Calculated properties

| Crystal | Method | Remark | E_ads(step foot) relative to the gas-phase atom (negative = exothermic) [eV] |
|---|---|---|---|
| a single Sn adatom at a close-packed step of Ir(100) | RPBE | the same calculation in r2SCAN+rVV10 missed its lab check on metal adatoms | -5.036 |